First-principles data

1. C11H11N3O2S in P-1, triclinic: r2SCAN+rVV10 number of 2p electrons per carbon atom in filled states 2.8, occupied C 2p band center relative to the valence band maximum -4.70 eV, number of 1s electrons per hydrogen atom in filled states 0.7, occupied H 1s band center relative to the valence band maximum -5.61 eV, number of 2p electrons per oxygen atom in filled states 4.8, occupied O 2p band center relative to the valence band maximum -3.25 eV
2. B5Cr2Ir3 in Imm2, orthorhombic: r2SCAN number of 3d electrons per chromium atom in filled states 5.0, mean energy of the filled chromium 3d states measured from the Fermi level -2.61 eV, number of 5d electrons per iridium atom in filled states 7.8, mean energy of the filled iridium 5d states measured from the Fermi level -3.92 eV, number of 2p electrons per boron atom in filled states 2.5, mean energy of the filled boron 2p states measured from the Fermi level -5.17 eV
3. MgTi2VO6 in R3: r2SCAN+U number of 3d electrons per titanium atom in filled states 1.9, occupied Ti 3d band center relative to the valence band maximum -5.58 eV, number of 3d electrons per vanadium atom in filled states 3.4, occupied V 3d band center relative to the valence band maximum -1.47 eV, number of 2p electrons per oxygen atom in filled states 5.0, occupied O 2p band center relative to the valence band maximum -5.01 eV
4. Ca8LaPd6 in R-3, rhombohedral: r2SCAN number of 5d electrons per lanthanum atom in filled states 2.4, mean energy of the filled lanthanum 5d states measured from the Fermi level -2.31 eV, number of 4f electrons per lanthanum atom in filled states 0.2, mean energy of the filled lanthanum 4f states measured from the Fermi level -2.51 eV, number of 4d electrons per palladium atom in filled states 9.6, mean energy of the filled palladium 4d states measured from the Fermi level -3.03 eV
5. Zr2AgZn2 in P4/mbm: r2SCAN number of 4d electrons per zirconium atom in filled states 3.4, mean energy of the filled zirconium 4d states measured from the Fermi level -1.47 eV, number of 4d electrons per silver atom in filled states 9.7, mean energy of the filled silver 4d states measured from the Fermi level -4.96 eV, number of 3d electrons per zinc atom in filled states 9.9, mean energy of the filled zinc 3d states measured from the Fermi level -7.22 eV
6. Fe2O11V3Zn in P-1, triclinic: r2SCAN+U number of 3d electrons per zinc atom in filled states 9.9, occupied Zn 3d band center relative to the valence band maximum -5.61 eV, number of 3d electrons per iron atom in filled states 5.9, occupied Fe 3d band center relative to the valence band maximum -5.37 eV, number of 3d electrons per vanadium atom in filled states 2.9, occupied V 3d band center relative to the valence band maximum -4.97 eV
7. KO8PSb2 in C2/c, monoclinic: r2SCAN number of 3p electrons per potassium atom in filled states 6.0, occupied K 3p band center relative to the valence band maximum -10.88 eV, number of 5s electrons per antimony atom in filled states 0.7, occupied Sb 5s band center relative to the valence band maximum -8.22 eV, number of 5p electrons per antimony atom in filled states 1.1, occupied Sb 5p band center relative to the valence band maximum -4.90 eV
8. C13H16O3Si in Cc, monoclinic: r2SCAN+rVV10 number of 2p electrons per oxygen atom in filled states 4.3, occupied O 2p band center relative to the valence band maximum -4.46 eV
9. Al3Cs2F12K in R-3m, rhombohedral: r2SCAN number of 2p electrons per fluorine atom in filled states 5.7, occupied F 2p band center relative to the valence band maximum -1.69 eV
10. Cl6In3Y in P21/c, monoclinic: r2SCAN+rVV10 number of 4d electrons per yttrium atom in filled states 1.6, number of 5s electrons per indium atom in filled states 1.9, occupied In 5s band center relative to the valence band maximum -2.06 eV, number of 5p electrons per indium atom in filled states 0.8, number of 3p electrons per chlorine atom in filled states 5.4, occupied Cl 3p band center relative to the valence band maximum -2.81 eV
11. FeGa3Y in Pm-3m, cubic: r2SCAN number of 4d electrons per yttrium atom in filled states 2.4, mean energy of the filled yttrium 4d states measured from the Fermi level -2.65 eV, number of 3d electrons per iron atom in filled states 6.8, mean energy of the filled iron 3d states measured from the Fermi level -2.28 eV, number of 4s electrons per gallium atom in filled states 1.1, mean energy of the filled gallium 4s states measured from the Fermi level -6.66 eV
12. La2Ni4GaAs3 in P-4m2: r2SCAN number of 4s electrons per gallium atom in filled states 1.3, mean energy of the filled gallium 4s states measured from the Fermi level -6.61 eV, number of 4p electrons per gallium atom in filled states 2.2, number of 4s electrons per arsenic atom in filled states 1.5, mean energy of the filled arsenic 4s states measured from the Fermi level -11.74 eV, number of 4p electrons per arsenic atom in filled states 3.7